Calculations on a Si dangling bond (backed by one Ge, one O and one Si) with P in place of the Si near the interface of HfO2/SiO2 on Si0.5Ge0.5(001) strained to Si (0.4 Å into the Si0.5Ge0.5 from interface 4, the lower (001) face of Si0.5Ge0.5 against SiO2) with HISS (remark: one site in one model; not checked against measurements) yield a passivation reaction energy (negative if exothermic) exchanging atoms with black P and Si (Fermi level at mid-gap of Si0.5Ge0.5) of -0.37 eV.